Simulation summary

- tetragonal Pt4NiCuGa2 (space group P4/mmm): MS1 near-Fermi-level density of states (DOS, window half-width ≈ 0.2 eV) 0.560 states/eV per atom
- Fe2Rh3Pt2Ni (space group Amm2): r²SCAN magnetization M 1.17 μ_B/atom
- trigonal BiTeF (space group P3m1): r2SCAN+D3(BJ) mh* (harmonic average over directions) 0.453 m_e, median photon energy hν for optical transitions 3.778 eV
- rhombohedral Hf2TaSe6 (space group R-3), biaxially strained by -1.6% in the (0001) plane: HSE06+D3(BJ) calculated bandgap energy 0.00 eV